Simulation summary

At the PET-OMat-S (machine-learned potential) level, Al3Cu2Ga3 [P-4m2] (at 10 GPa) shows a V/N of 14 Å³/atom.
According to vdW-DF2, CuAu-I ordered InGaAs2 [P-4m2] (remark: doubtful) has a G_VRH of 24.11 GPa, a polycrystalline Young's modulus (Hill) of 59.95 GPa, a VRH Poisson's ratio of 0.243, a Vickers hardness predicted by an empirical model of 3.640 GPa, a polycrystalline longitudinal elastic wave velocity vl of 3.879 km/s and a shear sound speed (polycrystalline) of 2.259 km/s.
According to r2SCAN meta-GGA, Mn2CuAl [Pmmm] (+2.25% shear strain between [010] and [100]) has a theoretical VBM–CBM gap of 0.0 eV.
At the PET-OMAD-S (machine-learned potential) level, B3In2N5 [R3m] shows a frequency of the lowest Γ-point optical mode (negative values denote imaginary frequencies) of 30.23 cm⁻¹.
According to DFT (PBE), Sc2PbHfO6 [R-3] (at 3 GPa) has a V/N of 14 Å³/atom.
At the DFT (PBEsol) level, a sheet of Ge2S5SbSc (biaxial in-plane strain ε = +2%) (remark: doubtful) shows an ionization potential (IP) of 6.7 eV.
According to rigid-ion Morse (force field), Ba3O9Ti2Zr [P4/mmm] (+1.5% biaxial strain parallel to (100)) has a strain energy Es of 5.604 meV/atom and an avg. in-plane stress (+ = tension) of 4.304 GPa.
According to DFT (PBE), AlIn4P5 [R3m] (-2% biaxial strain parallel to (0001)) has a strain energy Es of 9.233 meV/atom and an avg. in-plane stress (+ = tension) of -2.916 GPa.
At the MS2 level, beta′-AgZn [Pm-3m] (+2% biaxial (001) strain at constant perpendicular cell length) shows a DOS within ~0.2 eV of EF of 0.249 states/eV per atom and an average Fermi velocity of 13.99 10⁵ m/s.
According to MACE-MPA-0 (machine-learned potential), BaSb2Si [P3m1] (remark: without LO-TO splitting) has an ω_max(Γ) of 315 cm⁻¹.
According to MEAM (force field), Fe2MnNi [P4/mmm] (+1% [001] uniaxial strain) has a V/N of 12 Å³/atom.
At the MS2 level, As4GeSiZn2 [Pc] shows a direction-averaged hole mass mh (harmonic mean) of 0.187 m_e.
According to DFT (PBEsol), Ag3Ti [Pm-3m] has a D_calc of 9.079 g cm⁻³, an average nearest-neighbour interatomic distance of 2.885 Å, an a-axis length of 4.080 Å and an average nearest-neighbor distance at the 12-coordinate Ag site of 2.885 Å.
According to PET-MAD-S 1.6 (machine-learned potential), TlInBi2 [P4/mmm] has an elastic stiffness constant C11 of 24.47 GPa, an elastic stiffness constant C12 of 33.30 GPa, an elastic stiffness constant C13 of 20.11 GPa, an elastic stiffness constant C33 of 38.88 GPa and an elastic stiffness constant C44 of 5.31 GPa.
At the DFT (PBEsol) level, Cd4HgSe2Te3 [Imm2] shows a D_calc of 6.219 g cm⁻³, an average nearest-neighbour interatomic distance of 2.731 Å, an a-axis length of 4.503 Å, a lattice constant b of 4.504 Å, a lattice parameter c of 31.35 Å and an average nearest-neighbor distance at the 4-coordinate Hg site of 2.805 Å.
According to DFT (PBEsol), FK [Fm-3m] (+1.5% [111] uniaxial strain) has an a-axis length of 5.319 Å, a D_calc of 2.565 g cm⁻³, an average nearest-neighbour interatomic distance of 2.660 Å, a shortest F–neighbor distance in the first coordination shell of 2.660 Å, a longest center-to-vertex distance in the F coordination polyhedron of 2.660 Å and a mean transverse normal strain of -0.480 %. Measurements on unstrained FK (cubic, Fm-3m) find a density of 2.48 g/cm³ (298 K). Measurements on unstrained FK (rock-salt, Fm-3m) find a = 5.35 Å (298 K).